Calculations on a complex of an Al atom occupying a Hf lattice site and a Sr atom occupying a Hf lattice site in monoclinic hafnia [P21/c, monoclinic] (minimum-energy configuration at every charge state) with HSE06 (remark: not checked against measurements) yield a relaxation volume of the defect with charge -3, electron chemical potential at the VBM of 10.5 Å3, a ΔV_rel (q = -3, EF = EC) of 10.3 Å3, a ∂E^f/∂ε_biax, (001) plane, tensile ε > 0, q = -3, EF = VBM of -201 meV/% and a strain derivative of the defect formation energy under uniaxial tension along [100], charge state -3, Fermi level at the VBM of -184 meV/%.
Calculations on a complex of a La atom occupying a Zr lattice site and a H interstitial defect in zircon-type ZrSiO4 (minimum-energy configuration at every charge state) with HSEsol (remark: not checked against measurements) yield a relaxation volume in charge state 0 of 18.2 Å3, a formation energy sensitivity to equibiaxial tensile strain in the (001) plane for the defect with charge 0, ∂E_form/∂ε of -387 meV/%, a dE_f/dε for uniaxial stress ∥ [100] (ε > 0 in tension, q = 0, min. over orientations) of -218 meV/% and a dE_f/dε for uniaxial stress ∥ [100] (ε > 0 in tension, q = 0, max. over orientations) of -148 meV/%.
With r2SCAN, we obtain for a complex of an Al atom occupying a Si lattice site and an O vacancy defect in zircon-type hafnium orthosilicate (minimum-energy configuration at every charge state) (remark: not checked against measurements) a relaxation volume in charge state 0 of 1.4 Å3.
Calculations on a Si atom occupying a Sb lattice site in gallium antimonide (minimum-energy configuration at every charge state) with HSE06 (remark: not checked against measurements) yield a relaxation volume of the defect with charge -1, electron chemical potential at the VBM of -16.1 Å3, a ΔV_rel (q = -1, EF = EC) of -40.6 Å3, a ∂E^f/∂ε_biax, (001) plane, tensile ε > 0, q = -1, EF = VBM of 62 meV/% and a strain derivative of the defect formation energy under uniaxial tension along [110], charge state -1, Fermi level at the VBM of 30 meV/%.
With DD-r²SCAN, we obtain for a complex of a B atom occupying a Si lattice site and a Ga atom occupying a Si lattice site in 4H-silicon carbide [P63mc, hexagonal] (minimum-energy configuration at every charge state) (remark: not checked against measurements) a relaxation volume of the defect with charge -1, electron chemical potential at the VBM of -1.8 Å3, a ΔV_rel (q = -1, EF = EC) of -2.3 Å3, a ∂E^f/∂ε_biax, (001) plane, tensile ε > 0, q = -1, EF = VBM of 105 meV/%, a minimum ∂E_form/∂ε over orientations, uniaxial tension along [100] with lateral relaxation, charge state -1, Fermi level at Ev of 17 meV/% and a max ∂E_form/∂ε for [100] uniaxial stress, tension positive, maximum taken over orientations, charge state q = -1, εF = VBM of 60 meV/%.
With HSE06, we obtain for Ti on Si's site next to a vacancy of N in β-Si3N4 [P63/m] (in its lowest form at each charge) (remark: not checked against measurements) a relaxation volume of the defect with charge -1, electron chemical potential at the VBM of 3.1 Å3, a ΔV_rel (q = -1, EF = EC) of 0.9 Å3, a ∂E^f/∂ε_biax, (001) plane, tensile ε > 0, q = -1, EF = VBM of -64 meV/%, a minimum ∂E_form/∂ε over orientations, uniaxial tension along [100] with lateral relaxation, charge state -1, Fermi level at Ev of -88 meV/% and a max ∂E_form/∂ε for [100] uniaxial stress, tension positive, maximum taken over orientations, charge state q = -1, εF = VBM of 23 meV/%.
Calculations on a complex of a S atom occupying a N lattice site and a Si atom occupying a B lattice site in boron nitride [F-43m, cubic] (minimum-energy configuration at every charge state) with HSE06 (remark: the pair may not be bound; not checked against measurements) yield a relaxation volume of the defect with charge +1, electron chemical potential at the VBM of 16.8 Å3, a ΔV_rel (q = +1, EF = EC) of 17.3 Å3, a ∂E^f/∂ε_biax, (001) plane, tensile ε > 0, q = +1, EF = VBM of -661 meV/%, a minimum ∂E_form/∂ε over orientations, uniaxial tension along [110] with lateral relaxation, charge state +1, Fermi level at Ev of -363 meV/% and a max ∂E_form/∂ε for [110] uniaxial stress, tension positive, maximum taken over orientations, charge state q = +1, εF = VBM of -304 meV/%.
With r2SCAN, we obtain for a N interstitial defect in Cu2Al3 [P-3m1, trigonal] (displacing one Cu atom from its lattice site) a relaxation volume in a 180-site supercell of 3.2 Å3, a nearest defect atom–Al distance of 1.86 angstrom and a net atomic charge of the N defect atom from Bader analysis of -2.56 e.
With HSE06, we obtain for Be on Ga's site next to S on O's site in β-Ga2O3 [C2/m] (in its lowest form at each charge) (remark: not checked against measurements) a relaxation volume of the defect with charge +1, electron chemical potential at the VBM of 1.5 Å3, a ΔV_rel (q = +1, EF = EC) of 8.9 Å3, a ∂E^f/∂ε_biax, (001) plane, tensile ε > 0, q = +1, EF = VBM of 82 meV/% and a strain derivative of the defect formation energy under uniaxial tension along [100], charge state +1, Fermi level at the VBM of 71 meV/%.
Calculations on a Cl interstitial defect in dinickel silicide [Pnma, orthorhombic] (lowest-energy site, Cl coordinated by 4 Ni and 2 Si) with r2SCAN (remark: rough, from a coarse k-mesh) yield a relaxation volume of 22.8 Å3.
With DD-r²SCAN, we obtain for a complex of a La atom occupying a Zr lattice site and a F interstitial defect in monoclinic zirconium dioxide (minimum-energy configuration at every charge state) (remark: not checked against measurements) a relaxation volume of the defect with charge -2, electron chemical potential at the VBM of 18.3 Å3, a ΔV_rel (q = -2, EF = EC) of 17.7 Å3, a ∂E^f/∂ε_biax, (001) plane, tensile ε > 0, q = -2, EF = VBM of -237 meV/% and a strain derivative of the defect formation energy under uniaxial tension along [100], charge state -2, Fermi level at the VBM of -130 meV/%.
With HSE06, we obtain for a complex of a Ge atom occupying a Si lattice site and a Si vacancy defect in alpha-quartz silicon dioxide (minimum-energy configuration at every charge state) (remark: depends on the cell's size; not checked against measurements) a relaxation volume in charge state 0 of -9.4 Å3, a formation energy sensitivity to equibiaxial tensile strain in the (001) plane for the defect with charge 0, ∂E_form/∂ε of -76 meV/%, a dE_f/dε for uniaxial stress ∥ [100] (ε > 0 in tension, q = 0, min. over orientations) of -111 meV/% and a dE_f/dε for uniaxial stress ∥ [100] (ε > 0 in tension, q = 0, max. over orientations) of 55 meV/%.
With HSE06, we obtain for P on Ge's site next to Sb on Ge's site in diamond-cubic Ge [Fd-3m] (in its lowest form at each charge) a relaxation volume in charge state 0 of 8.1 Å3, a formation energy sensitivity to equibiaxial tensile strain in the (001) plane for the defect with charge 0, ∂E_form/∂ε of -47 meV/%, a dE_f/dε for uniaxial stress ∥ [110] (ε > 0 in tension, q = 0, min. over orientations) of -52 meV/% and a dE_f/dε for uniaxial stress ∥ [110] (ε > 0 in tension, q = 0, max. over orientations) of 6 meV/%.
Calculations on a complex of a C interstitial defect and an Al vacancy defect in Al2Ti [Cmmm, orthorhombic] (vacant Al 4j position, a axis shorter than b) with r2SCAN yield a relaxation volume in a 216-site supercell of 2.5 Å3, a nearest defect atom–Al distance of 1.98 angstrom, a separation between the C defect and the vacancy center of 2.01 angstrom and a net atomic charge of the C defect atom from Bader analysis of -2.50 e.
Calculations on a complex of a Cl atom occupying an O lattice site and a Si atom occupying an Al lattice site in alpha-aluminum oxide [R-3c, rhombohedral] (minimum-energy configuration at every charge state) with r2SCAN (remark: not checked against measurements) yield a relaxation volume of the defect with charge -1, electron chemical potential at the VBM of 22.7 Å3 and a ΔV_rel (q = -1, EF = EC) of 14.7 Å3.
With HSE06, we obtain for a complex of a Li atom occupying a Mg lattice site and a Ti atom occupying a Mg lattice site in magnesia (minimum-energy configuration at every charge state) (remark: not checked against measurements) a relaxation volume of the defect with charge -1, electron chemical potential at the VBM of 3.9 Å3 and a ΔV_rel (q = -1, EF = EC) of -6.5 Å3.
Calculations on N at a vacancy of Ni near Ni on Al's site in Ni2Al3 [P-3m1, trigonal] (replacing one 1a Al atom) with r2SCAN yield a relaxation volume in a 180-site supercell of -3.0 Å3, a nearest defect atom–Al distance of 1.85 angstrom and a net atomic charge of the N defect atom from Bader analysis of -2.19 e.
Calculations on interstitial N next to a vacancy of Ni in Al3Ni [Pnma] with r2SCAN yield a relaxation volume in a 192-site supercell of 4.9 Å3, a nearest defect atom–Al distance of 1.83 angstrom and a separation between the N defect and the vacancy center of 2.22 angstrom.
Calculations on Tc on Zn's site in wurtzite ZnO [P63mc] (in its lowest form at each charge) with HSEsol (remark: not checked against measurements) yield a relaxation volume of the defect with charge +1, electron chemical potential at the VBM of 9.8 Å3, a ΔV_rel (q = +1, EF = EC) of 12.1 Å3, a ∂E^f/∂ε_biax, (001) plane, tensile ε > 0, q = +1, EF = VBM of -208 meV/%, a minimum ∂E_form/∂ε over orientations, uniaxial tension along [100] with lateral relaxation, charge state +1, Fermi level at Ev of -84 meV/% and a max ∂E_form/∂ε for [100] uniaxial stress, tension positive, maximum taken over orientations, charge state q = +1, εF = VBM of -44 meV/%.
With r2SCAN, we obtain for a complex of a C atom occupying an O lattice site and a La atom occupying a Zr lattice site in HZO [Pc, monoclinic] (chemically ordered alloy, most stable configuration at every charge state) (remark: not checked against measurements) a relaxation volume of the defect with charge -1, electron chemical potential at the VBM of 16.4 Å3, a ΔV_rel (q = -1, EF = EC) of 14.3 Å3, a ∂E^f/∂ε_biax, (001) plane, tensile ε > 0, q = -1, EF = VBM of -197 meV/% and a strain derivative of the defect formation energy under uniaxial tension along [100], charge state -1, Fermi level at the VBM of -86 meV/%.
Calculations on a complex of a Li atom occupying a Ga lattice site and a Mn atom occupying a Ga lattice site in gallium(III) nitride (minimum-energy configuration at every charge state) with DD-r²SCAN (remark: not checked against measurements) yield a relaxation volume of the defect with charge -2, electron chemical potential at the VBM of 3.6 Å3, a ΔV_rel (q = -2, EF = EC) of -8.4 Å3, a ∂E^f/∂ε_biax, (001) plane, tensile ε > 0, q = -2, EF = VBM of -49 meV/%, a minimum ∂E_form/∂ε over orientations, uniaxial tension along [100] with lateral relaxation, charge state -2, Fermi level at Ev of -29 meV/% and a max ∂E_form/∂ε for [100] uniaxial stress, tension positive, maximum taken over orientations, charge state q = -2, εF = VBM of -10 meV/%.
With RPBE, we obtain for a C interstitial defect in nickel (in the lowest-energy configuration along its migration path) (remark: this method missed its lab check) a relaxation volume of 7.4 Å3.
Calculations on interstitial C next to a vacancy of Cu in Cu [Fm-3m] with r2SCAN yield a relaxation volume in a 216-site supercell of 3.0 Å3, a nearest defect atom–Cu distance of 1.89 angstrom, a separation between the C defect and the vacancy center of 1.56 angstrom and a net atomic charge of the C defect atom from Bader analysis of -0.89 e.
Calculations on an I interstitial defect in tantalum mononitride [P-6m2, hexagonal] (most stable site, I takes a site of N and pushes that atom out, I next to 4 N and 6 Ta, host N displaced off the lattice sites) with r2SCAN (remark: rough, from a coarse k-mesh) yield a relaxation volume of 31.3 Å3.